Relaxed structures from a DFT study of interstitial N at the 1/2⟨110⟩ edge dislocation in Ag (Fm-3m)

They can include metastable forms and reference structures, such as a clean host or a free molecule. Learned potentials proposed many of the starting structures, and made any amorphous part.

The defect in the dipole's cell (Ag744N), relaxed in PBEsol with the first 496 atoms held:
745
Lattice="44.7243 0 0 0.0742 28.0606 2.4825 0 0 9.93" pbc="T T T"
Ag 2.851 1.278 0.74
Ag 17.828 1.309 0.727
Ag 5.831 1.37 0.713
Ag 8.823 1.406 0.7
Ag 11.834 1.407 0.698
Ag 14.84 1.382 0.706
Ag 21.371 8.113 0.733
Ag 26.768 0.944 0.816
Ag 23.794 1.052 0.793
Ag 20.813 1.187 0.76
Ag 2.205 8.219 0.763
Ag 18.615 8.267 0.823
Ag 4.942 8.344 0.886
Ag 15.89 8.344 0.969
Ag 7.666 8.354 1.034
Ag 10.408 8.318 1.119
Ag 13.159 8.323 1.093
Ag 7.291 3.689 1.427
Ag 10.323 3.689 1.405
Ag 13.361 3.683 1.412
Ag 16.388 3.652 1.448
Ag 22.384 3.413 1.539
Ag 1.283 3.509 1.516
Ag 19.396 3.549 1.497
Ag 4.277 3.631 1.471
Ag 28.517 10.221 1.529
Ag 31.339 10.193 1.513
Ag 34.165 10.188 1.512
Ag 36.99 10.206 1.524
Ag 39.812 10.262 1.542
Ag 28.304 3.215 1.581
Ag 25.353 3.294 1.567
Ag 25.702 10.288 1.553
Ag 22.903 10.407 1.585
Ag 42.62 10.367 1.566
Ag 0.684 10.513 1.605
Ag 20.121 10.562 1.635
Ag 25.831 17.373 1.585
Ag 3.462 10.659 1.667
Ag 6.243 10.733 1.748
Ag 17.342 10.686 1.708
Ag 23.053 17.515 1.652
Ag 3.353 17.748 1.724
Ag 20.268 17.665 1.696
Ag 6.171 17.817 1.743
Ag 14.646 17.824 1.748
Ag 17.464 17.769 1.726
Ag 9.02 10.729 1.817
Ag 11.79 10.718 1.832
Ag 14.562 10.723 1.789
Ag 8.997 17.844 1.758
Ag 11.822 17.844 1.761
Ag 8.808 5.973 2.09
Ag 11.844 5.965 2.076
Ag 14.892 5.957 2.115
Ag 17.975 5.896 2.209
Ag 5.738 5.956 2.161
Ag 23.972 5.651 2.331
Ag 44.409 5.737 2.311
Ag 21.005 5.773 2.288
Ag 2.676 5.865 2.253
Ag 32.761 12.556 2.338
Ag 29.819 5.511 2.363
Ag 26.904 5.562 2.354
Ag 27.154 12.611 2.386
Ag 29.958 12.569 2.353
Ag 24.356 12.707 2.422
Ag 43.964 12.809 2.443
Ag 7.437 27.154 2.445
Ag 10.408 27.176 2.444
Ag 13.383 27.163 2.445
Ag 21.567 12.853 2.458
Ag 2.026 12.96 2.481
Ag 18.78 12.996 2.5
Ag 4.818 13.067 2.527
Ag 24.57 19.807 2.48
Ag 25.29 26.754 2.535
Ag 22.306 26.885 2.501
Ag 19.326 27.015 2.471
Ag 4.472 27.089 2.455
Ag 16.354 27.112 2.452
Ag 7.614 13.105 2.576
Ag 10.404 13.104 2.605
Ag 13.193 13.098 2.594
Ag 15.985 13.076 2.55
Ag 21.801 19.961 2.551
Ag 4.688 20.14 2.578
Ag 18.983 20.08 2.573
Ag 7.549 20.188 2.581
Ag 10.413 20.203 2.584
Ag 13.275 20.193 2.583
Ag 16.134 20.155 2.579
Ag 4.34 1.331 3.207
Ag 19.32 1.252 3.226
Ag 7.325 1.394 3.187
Ag 10.328 1.41 3.181
Ag 13.339 1.399 3.183
Ag 16.335 1.353 3.197
Ag 31.307 7.837 3.17
Ag 34.17 7.833 3.171
Ag 25.595 7.933 3.179
Ag 28.447 7.867 3.174
Ag 37.033 7.854 3.174
Ag 39.893 7.911 3.177
Ag 22.768 8.042 3.195
Ag 42.737 8.008 3.181
Ag 0.821 8.142 3.21
Ag 28.582 14.949 3.192
Ag 25.787 15.014 3.243
Ag 25.282 0.993 3.289
Ag 22.304 1.118 3.26
Ag 19.987 8.192 3.252
Ag 3.578 8.291 3.299
Ag 22.998 15.146 3.287
Ag 20.211 15.298 3.324
Ag 17.251 8.322 3.375
Ag 6.304 8.363 3.445
Ag 3.395 15.386 3.351
Ag 17.415 15.407 3.36
Ag 6.198 15.457 3.383
Ag 9.004 15.478 3.409
Ag 11.808 15.476 3.415
Ag 14.612 15.46 3.395
Ag 20.63 22.358 3.43
Ag 6.052 22.502 3.391
Ag 8.961 22.537 3.387
Ag 11.866 22.54 3.388
Ag 14.774 22.515 3.392
Ag 17.692 22.455 3.404
Ag 14.527 8.338 3.522
Ag 23.609 22.231 3.481
Ag 9.034 8.334 3.572
Ag 11.785 8.315 3.603
Ag 5.781 3.67 3.93
Ag 8.806 3.692 3.894
Ag 11.843 3.686 3.887
Ag 14.876 3.675 3.91
Ag 23.871 3.349 4.037
Ag 20.892 3.481 4.002
Ag 2.778 3.575 3.977
Ag 17.894 3.609 3.955
Ag 27.108 10.249 4.022
Ag 29.928 10.204 4.002
Ag 32.752 10.188 3.993
Ag 35.578 10.193 3.999
Ag 38.402 10.228 4.015
Ag 24.3 10.341 4.05
Ag 41.218 10.309 4.035
Ag 27.222 17.332 4.026
Ag 26.83 3.249 4.058
Ag 44.016 10.436 4.065
Ag 21.511 10.482 4.09
Ag 2.073 10.59 4.115
Ag 24.442 17.438 4.104
Ag 18.733 10.634 4.151
Ag 4.852 10.708 4.189
Ag 15.952 10.715 4.233
Ag 21.663 17.594 4.159
Ag 18.868 17.723 4.195
Ag 4.76 17.789 4.216
Ag 7.584 17.835 4.234
Ag 10.41 17.846 4.244
Ag 13.234 17.837 4.239
Ag 16.056 17.802 4.22
Ag 22.225 24.591 4.223
Ag 19.252 24.716 4.192
Ag 4.529 24.784 4.176
Ag 7.472 24.844 4.168
Ag 16.298 24.805 4.175
Ag 10.412 24.866 4.168
Ag 13.353 24.854 4.169
Ag 7.633 10.738 4.27
Ag 10.406 10.721 4.314
Ag 13.175 10.72 4.3
Ag 25.218 24.456 4.268
Ag 16.433 5.937 4.64
Ag 7.278 5.972 4.6
Ag 10.327 5.968 4.559
Ag 13.363 5.963 4.571
Ag 19.499 5.839 4.736
Ag 4.199 5.92 4.693
Ag 28.363 5.532 4.842
Ag 31.273 5.498 4.847
Ag 25.441 5.602 4.827
Ag 22.495 5.708 4.795
Ag 42.932 5.678 4.812
Ag 1.173 5.801 4.769
Ag 31.359 12.56 4.825
Ag 28.556 12.584 4.85
Ag 25.754 12.651 4.886
Ag 42.57 12.736 4.909
Ag 22.96 12.776 4.922
Ag 0.633 12.886 4.944
Ag 25.937 19.738 4.901
Ag 5.954 27.127 4.931
Ag 14.869 27.143 4.93
Ag 17.839 27.069 4.942
Ag 8.922 27.17 4.926
Ag 11.896 27.174 4.927
Ag 20.174 12.93 4.96
Ag 3.421 13.022 4.986
Ag 17.383 13.045 5.007
Ag 6.216 13.094 5.035
Ag 23.192 19.886 5.006
Ag 20.397 20.026 5.048
Ag 23.798 26.817 5.001
Ag 20.815 26.952 4.968
Ag 9.01 13.107 5.078
Ag 11.798 13.101 5.087
Ag 14.588 13.092 5.058
Ag 17.561 20.123 5.059
Ag 6.118 20.168 5.062
Ag 8.981 20.199 5.065
Ag 11.844 20.201 5.067
Ag 14.705 20.178 5.064
Ag 20.813 1.187 5.725
Ag 2.851 1.278 5.705
Ag 17.828 1.309 5.692
Ag 5.831 1.37 5.678
Ag 8.823 1.406 5.665
Ag 11.834 1.407 5.663
Ag 14.84 1.382 5.671
Ag 29.877 7.848 5.654
Ag 32.739 7.832 5.652
Ag 35.602 7.84 5.655
Ag 27.019 7.895 5.659
Ag 38.464 7.878 5.658
Ag 24.177 7.982 5.667
Ag 41.318 7.954 5.66
Ag 21.371 8.113 5.698
Ag 44.147 8.07 5.673
Ag 2.206 8.219 5.728
Ag 27.184 14.973 5.7
Ag 24.391 15.073 5.749
Ag 26.768 0.944 5.781
Ag 23.794 1.052 5.758
Ag 18.615 8.267 5.788
Ag 21.605 15.224 5.789
Ag 1.997 15.329 5.818
Ag 4.796 15.429 5.849
Ag 18.814 15.36 5.824
Ag 4.942 8.344 5.851
Ag 15.89 8.344 5.934
Ag 16.013 15.44 5.86
Ag 7.601 15.472 5.88
Ag 10.407 15.479 5.898
Ag 13.21 15.471 5.89
Ag 22.113 22.297 5.934
Ag 19.157 22.411 5.897
Ag 4.594 22.471 5.879
Ag 7.507 22.523 5.871
Ag 10.414 22.542 5.87
Ag 13.32 22.531 5.872
Ag 16.231 22.489 5.879
Ag 7.666 8.354 5.999
Ag 25.123 22.168 6.002
Ag 10.408 8.318 6.084
Ag 13.159 8.323 6.058
Ag 4.277 3.631 6.436
Ag 7.291 3.689 6.392
Ag 10.324 3.689 6.37
Ag 13.361 3.683 6.378
Ag 16.388 3.652 6.413
Ag 28.304 3.215 6.546
Ag 25.353 3.294 6.532
Ag 22.384 3.413 6.504
Ag 1.283 3.509 6.481
Ag 19.396 3.549 6.462
Ag 28.517 10.221 6.494
Ag 31.34 10.193 6.478
Ag 34.165 10.188 6.477
Ag 36.99 10.206 6.489
Ag 25.702 10.289 6.518
Ag 39.812 10.262 6.507
Ag 42.62 10.367 6.531
Ag 25.831 17.373 6.55
Ag 22.903 10.407 6.55
Ag 0.684 10.512 6.57
Ag 20.121 10.562 6.6
Ag 3.462 10.659 6.632
Ag 23.053 17.515 6.617
Ag 8.942 24.859 6.65
Ag 6.243 10.733 6.713
Ag 17.343 10.687 6.673
Ag 3.353 17.748 6.689
Ag 20.268 17.665 6.661
Ag 6.171 17.817 6.708
Ag 8.997 17.844 6.723
Ag 11.822 17.844 6.725
Ag 14.646 17.824 6.713
Ag 17.464 17.769 6.691
Ag 23.719 24.522 6.727
Ag 20.736 24.657 6.689
Ag 6.001 24.819 6.653
Ag 14.825 24.834 6.654
Ag 17.773 24.765 6.664
Ag 11.883 24.864 6.651
Ag 9.02 10.73 6.781
Ag 11.79 10.718 6.797
Ag 14.563 10.723 6.754
Ag 11.843 5.965 7.041
Ag 5.738 5.956 7.126
Ag 8.807 5.973 7.055
Ag 14.893 5.957 7.08
Ag 2.676 5.865 7.218
Ag 17.974 5.896 7.174
Ag 29.819 5.511 7.328
Ag 26.904 5.562 7.319
Ag 23.972 5.651 7.296
Ag 44.409 5.737 7.276
Ag 21.005 5.773 7.252
Ag 29.958 12.569 7.318
Ag 32.761 12.556 7.303
Ag 27.154 12.611 7.351
Ag 24.356 12.707 7.386
Ag 43.964 12.809 7.408
Ag 21.567 12.853 7.423
Ag 2.026 12.96 7.446
Ag 24.57 19.807 7.445
Ag 19.326 27.015 7.436
Ag 4.472 27.089 7.42
Ag 16.354 27.112 7.416
Ag 7.437 27.154 7.41
Ag 10.408 27.176 7.409
Ag 13.383 27.163 7.411
Ag 18.78 12.996 7.465
Ag 4.818 13.067 7.492
Ag 7.614 13.105 7.541
Ag 15.985 13.076 7.515
Ag 21.801 19.961 7.516
Ag 4.688 20.14 7.543
Ag 18.983 20.08 7.538
Ag 7.549 20.188 7.546
Ag 10.413 20.203 7.549
Ag 13.275 20.193 7.548
Ag 16.134 20.155 7.544
Ag 25.29 26.754 7.5
Ag 22.306 26.885 7.466
Ag 10.404 13.104 7.57
Ag 13.192 13.098 7.559
Ag 10.327 1.41 8.146
Ag 13.339 1.398 8.148
Ag 31.307 7.837 8.135
Ag 34.17 7.833 8.136
Ag 25.595 7.933 8.144
Ag 28.447 7.867 8.139
Ag 37.033 7.854 8.139
Ag 39.893 7.911 8.141
Ag 42.737 8.008 8.146
Ag 22.304 1.118 8.225
Ag 4.34 1.331 8.172
Ag 19.32 1.252 8.191
Ag 7.325 1.394 8.152
Ag 16.335 1.353 8.162
Ag 22.768 8.043 8.16
Ag 0.821 8.142 8.175
Ag 19.987 8.192 8.217
Ag 28.582 14.949 8.157
Ag 25.787 15.014 8.208
Ag 25.282 0.993 8.254
Ag 3.578 8.291 8.264
Ag 17.251 8.322 8.34
Ag 22.998 15.146 8.252
Ag 20.211 15.298 8.289
Ag 3.395 15.386 8.316
Ag 17.414 15.407 8.325
Ag 6.198 15.457 8.348
Ag 6.304 8.363 8.41
Ag 9.004 15.478 8.374
Ag 11.808 15.476 8.38
Ag 14.612 15.46 8.36
Ag 23.609 22.231 8.445
Ag 20.63 22.358 8.395
Ag 6.052 22.502 8.356
Ag 8.961 22.537 8.352
Ag 11.866 22.54 8.353
Ag 14.774 22.515 8.357
Ag 17.692 22.455 8.369
Ag 9.034 8.333 8.537
Ag 14.527 8.338 8.487
Ag 11.785 8.315 8.568
Ag 2.778 3.575 8.942
Ag 17.894 3.609 8.92
Ag 5.782 3.67 8.895
Ag 8.805 3.692 8.86
Ag 11.843 3.686 8.852
Ag 14.877 3.675 8.874
Ag 26.83 3.249 9.023
Ag 23.871 3.349 9.002
Ag 20.893 3.481 8.967
Ag 27.108 10.249 8.987
Ag 29.928 10.204 8.967
Ag 32.752 10.188 8.958
Ag 35.578 10.193 8.964
Ag 38.402 10.228 8.98
Ag 24.3 10.341 9.015
Ag 41.218 10.309 9
Ag 44.016 10.436 9.03
Ag 27.222 17.332 8.99
Ag 21.51 10.483 9.055
Ag 2.073 10.59 9.08
Ag 18.732 10.634 9.116
Ag 24.442 17.438 9.068
Ag 21.663 17.594 9.123
Ag 4.529 24.783 9.141
Ag 7.472 24.844 9.133
Ag 16.298 24.805 9.14
Ag 10.413 24.866 9.133
Ag 13.353 24.854 9.134
Ag 4.852 10.708 9.154
Ag 7.633 10.737 9.235
Ag 15.952 10.715 9.198
Ag 18.868 17.723 9.159
Ag 4.761 17.789 9.18
Ag 7.584 17.835 9.198
Ag 10.41 17.847 9.208
Ag 13.234 17.837 9.203
Ag 16.056 17.802 9.184
Ag 25.218 24.456 9.233
Ag 22.225 24.591 9.188
Ag 19.252 24.716 9.157
Ag 10.405 10.721 9.279
Ag 13.175 10.721 9.265
Ag 10.328 5.968 9.524
Ag 13.363 5.963 9.535
Ag 16.434 5.937 9.606
Ag 7.278 5.973 9.566
Ag 1.173 5.801 9.734
Ag 19.5 5.839 9.701
Ag 4.199 5.92 9.658
Ag 28.363 5.532 9.807
Ag 31.273 5.498 9.812
Ag 25.441 5.602 9.792
Ag 22.495 5.708 9.76
Ag 42.932 5.678 9.777
Ag 28.556 12.584 9.816
Ag 31.36 12.56 9.79
Ag 25.754 12.651 9.851
Ag 42.57 12.736 9.874
Ag 22.961 12.776 9.887
Ag 0.633 12.886 9.909
Ag 20.174 12.93 9.925
Ag 25.937 19.739 9.865
Ag 20.815 26.952 9.932
Ag 5.954 27.127 9.895
Ag 14.869 27.143 9.894
Ag 17.839 27.069 9.906
Ag 8.921 27.17 9.89
Ag 11.896 27.174 9.892
Ag 3.421 13.022 9.951
Ag 17.383 13.045 9.972
Ag 6.216 13.094 10
Ag 9.01 13.106 10.043
Ag 14.588 13.092 10.023
Ag 23.192 19.886 9.97
Ag 20.397 20.026 10.012
Ag 17.561 20.123 10.023
Ag 6.118 20.168 10.026
Ag 8.981 20.199 10.029
Ag 11.844 20.201 10.031
Ag 14.705 20.178 10.028
Ag 23.798 26.817 9.965
Ag 11.798 13.101 10.052
Ag 29.877 7.848 10.619
Ag 32.739 7.832 10.617
Ag 35.602 7.84 10.62
Ag 27.019 7.895 10.624
Ag 38.464 7.878 10.623
Ag 24.177 7.982 10.632
Ag 41.318 7.954 10.625
Ag 44.147 8.07 10.638
Ag 27.184 14.973 10.664
Ag 24.391 15.073 10.713
Ag 21.605 15.224 10.753
Ag 1.997 15.329 10.782
Ag 4.796 15.429 10.813
Ag 16.014 15.439 10.824
Ag 18.814 15.36 10.788
Ag 7.601 15.472 10.844
Ag 4.595 22.471 10.843
Ag 7.507 22.523 10.835
Ag 10.414 22.542 10.834
Ag 13.32 22.531 10.836
Ag 16.231 22.489 10.843
Ag 10.406 15.479 10.862
Ag 13.21 15.471 10.854
Ag 22.113 22.297 10.898
Ag 19.158 22.411 10.861
Ag 25.123 22.168 10.966
Ag 6.002 24.819 11.617
Ag 14.825 24.834 11.618
Ag 17.773 24.765 11.628
Ag 8.943 24.859 11.614
Ag 11.883 24.864 11.615
Ag 23.719 24.522 11.691
Ag 20.736 24.657 11.653
Ag 29.735 0.885 0.825
Ag 32.708 0.864 0.821
Ag 35.685 0.869 0.818
Ag 38.651 0.923 0.811
Ag 41.623 1.027 0.794
Ag 44.599 1.154 0.772
Ag 43.031 3.381 1.549
Ag 31.247 3.178 1.584
Ag 34.189 3.173 1.581
Ag 37.128 3.202 1.579
Ag 40.071 3.273 1.568
Ag 39.715 17.335 1.586
Ag 42.49 17.482 1.656
Ag 0.55 17.629 1.697
Ag 32.773 19.718 2.148
Ag 30.026 19.697 2.213
Ag 35.522 19.683 2.193
Ag 41.462 5.626 2.342
Ag 27.3 19.696 2.347
Ag 32.728 5.493 2.364
Ag 35.633 5.504 2.365
Ag 38.541 5.547 2.359
Ag 35.565 12.555 2.351
Ag 38.372 12.584 2.381
Ag 41.174 12.67 2.411
Ag 38.244 19.628 2.358
Ag 40.973 19.779 2.494
Ag 40.281 26.738 2.528
Ag 43.265 26.858 2.506
Ag 1.511 26.984 2.48
Ag 43.749 19.925 2.554
Ag 1.843 20.049 2.572
Ag 31.264 26.635 2.568
Ag 34.275 26.633 2.56
Ag 37.288 26.641 2.557
Ag 28.271 26.668 2.562
N 37.313 23.102 2.727
Ag 1.364 1.218 3.239
Ag 31.374 14.933 3.154
Ag 34.162 14.93 3.153
Ag 36.953 14.924 3.192
Ag 39.751 14.979 3.24
Ag 28.25 0.91 3.305
Ag 31.219 0.873 3.309
Ag 34.19 0.874 3.306
Ag 37.17 0.901 3.302
Ag 40.144 0.982 3.29
Ag 43.11 1.089 3.268
Ag 42.542 15.105 3.281
Ag 0.602 15.259 3.319
Ag 0.215 22.324 3.427
Ag 3.14 22.429 3.402
Ag 41.987 22.199 3.469
Ag 39.037 22.023 3.579
Ag 26.65 22.116 3.565
Ag 35.672 22.017 3.736
Ag 29.719 22.07 3.651
Ag 32.736 22.07 3.679
Ag 32.771 17.316 3.92
Ag 35.543 17.301 3.95
Ag 41.552 3.326 4.044
Ag 44.518 3.444 4.016
Ag 29.998 17.306 3.951
Ag 38.322 17.295 4.033
Ag 29.774 3.193 4.066
Ag 32.716 3.174 4.067
Ag 35.658 3.185 4.066
Ag 38.599 3.235 4.06
Ag 41.106 17.395 4.107
Ag 43.882 17.557 4.16
Ag 1.949 17.694 4.194
Ag 43.347 24.563 4.225
Ag 1.585 24.686 4.195
Ag 28.221 24.371 4.313
Ag 31.241 24.355 4.343
Ag 40.368 24.441 4.271
Ag 34.255 24.366 4.359
Ag 37.332 24.42 4.445
Ag 34.148 19.717 4.64
Ag 31.392 19.706 4.651
Ag 34.18 5.496 4.847
Ag 37.086 5.52 4.847
Ag 40.001 5.583 4.835
Ag 34.164 12.555 4.823
Ag 36.969 12.565 4.847
Ag 28.659 19.685 4.757
Ag 36.893 19.663 4.756
Ag 39.774 12.621 4.878
Ag 39.624 19.681 4.926
Ag 2.992 27.041 4.949
Ag 42.367 19.849 5.015
Ag 26.78 26.705 5.032
Ag 38.804 26.709 5.041
Ag 41.773 26.796 4.998
Ag 44.747 26.922 4.976
Ag 0.432 19.992 5.05
Ag 3.264 20.099 5.057
Ag 29.766 26.648 5.051
Ag 32.764 26.64 5.05
Ag 35.768 26.657 5.059
Ag 32.765 14.926 5.629
Ag 35.557 14.926 5.65
Ag 44.599 1.153 5.737
Ag 29.977 14.935 5.65
Ag 38.352 14.944 5.699
Ag 41.148 15.032 5.746
Ag 29.733 0.886 5.791
Ag 32.708 0.863 5.79
Ag 35.687 0.864 5.78
Ag 38.652 0.919 5.773
Ag 41.625 1.03 5.763
Ag 43.933 15.185 5.783
Ag 43.474 22.263 5.927
Ag 1.683 22.381 5.896
Ag 40.497 22.129 5.982
Ag 28.184 22.084 6.094
Ag 37.356 22.063 6.116
Ag 31.228 22.066 6.155
Ag 34.234 22.062 6.181
Ag 31.381 17.307 6.41
Ag 34.15 17.302 6.404
Ag 31.247 3.177 6.549
Ag 34.191 3.17 6.546
Ag 37.128 3.195 6.546
Ag 40.07 3.272 6.533
Ag 43.032 3.381 6.514
Ag 28.61 17.311 6.468
Ag 36.929 17.285 6.472
Ag 39.715 17.332 6.558
Ag 42.49 17.48 6.62
Ag 0.55 17.631 6.664
Ag 41.863 24.496 6.724
Ag 0.109 24.627 6.691
Ag 3.059 24.74 6.667
Ag 35.784 24.339 6.835
Ag 26.717 24.405 6.774
Ag 29.726 24.356 6.814
Ag 32.746 24.352 6.833
Ag 38.882 24.385 6.788
Ag 32.761 19.705 7.116
Ag 30.02 19.695 7.177
Ag 35.509 19.679 7.152
Ag 32.728 5.492 7.33
Ag 35.633 5.502 7.329
Ag 38.541 5.546 7.324
Ag 41.463 5.626 7.308
Ag 35.566 12.552 7.314
Ag 38.373 12.582 7.344
Ag 27.297 19.696 7.313
Ag 38.24 19.66 7.307
Ag 41.175 12.668 7.376
Ag 1.509 26.984 7.445
Ag 40.977 19.772 7.462
Ag 43.748 19.928 7.523
Ag 1.842 20.05 7.538
Ag 31.262 26.637 7.536
Ag 34.268 26.631 7.53
Ag 37.291 26.638 7.507
Ag 28.27 26.669 7.528
Ag 40.294 26.741 7.499
Ag 43.262 26.856 7.47
Ag 31.371 14.93 8.118
Ag 34.157 14.916 8.114
Ag 40.134 0.972 8.248
Ag 43.11 1.089 8.234
Ag 1.363 1.218 8.204
Ag 36.954 14.913 8.154
Ag 39.753 14.972 8.206
Ag 42.54 15.11 8.247
Ag 28.252 0.908 8.271
Ag 31.224 0.867 8.272
Ag 34.201 0.861 8.264
Ag 37.168 0.883 8.266
Ag 0.601 15.26 8.284
Ag 41.993 22.2 8.427
Ag 0.218 22.326 8.393
Ag 3.141 22.429 8.368
Ag 26.649 22.116 8.53
Ag 38.998 22.084 8.452
Ag 35.79 22.041 8.599
Ag 29.714 22.07 8.615
Ag 32.743 22.061 8.644
Ag 29.998 17.307 8.917
Ag 32.765 17.304 8.885
Ag 35.53 17.266 8.904
Ag 29.777 3.191 9.03
Ag 32.719 3.17 9.03
Ag 35.659 3.18 9.029
Ag 38.597 3.23 9.023
Ag 41.548 3.324 9.008
Ag 44.517 3.444 8.982
Ag 38.323 17.282 8.989
Ag 41.099 17.405 9.075
Ag 43.877 17.561 9.127
Ag 1.948 17.694 9.16
Ag 37.345 24.333 9.244
Ag 40.379 24.438 9.227
Ag 43.353 24.565 9.189
Ag 1.587 24.687 9.161
Ag 34.271 24.338 9.296
Ag 28.219 24.371 9.28
Ag 31.238 24.351 9.308
Ag 31.389 19.705 9.618
Ag 34.137 19.699 9.601
Ag 36.857 19.593 9.684
Ag 28.658 19.687 9.723
Ag 34.18 5.495 9.811
Ag 37.086 5.52 9.811
Ag 39.999 5.582 9.799
Ag 34.164 12.551 9.789
Ag 36.969 12.561 9.812
Ag 39.775 12.619 9.844
Ag 39.584 19.713 9.874
Ag 44.749 26.922 9.941
Ag 2.992 27.042 9.914
Ag 42.345 19.855 9.982
Ag 0.424 19.992 10.014
Ag 3.262 20.099 10.023
Ag 29.766 26.646 10.016
Ag 32.769 26.627 10.014
Ag 35.789 26.623 9.991
Ag 26.779 26.705 9.998
Ag 38.785 26.678 9.98
Ag 41.778 26.796 9.968
Ag 29.979 14.937 10.617
Ag 32.767 14.926 10.596
Ag 35.556 14.917 10.615
Ag 38.353 14.939 10.664
Ag 41.148 15.035 10.71
Ag 43.933 15.186 10.748
Ag 37.494 21.944 10.854
Ag 40.51 22.131 10.925
Ag 43.467 22.264 10.892
Ag 1.679 22.38 10.861
Ag 34.253 22.047 11.106
Ag 28.187 22.085 11.062
Ag 31.236 22.068 11.117
Ag 28.612 17.311 11.433
Ag 31.386 17.312 11.378
Ag 34.153 17.303 11.371
Ag 36.927 17.275 11.433
Ag 3.059 24.739 11.632
Ag 26.717 24.404 11.74
Ag 35.746 24.361 11.727
Ag 38.905 24.4 11.697
Ag 41.86 24.5 11.692
Ag 0.105 24.627 11.656
Ag 32.763 24.348 11.792
Ag 29.733 24.357 11.779
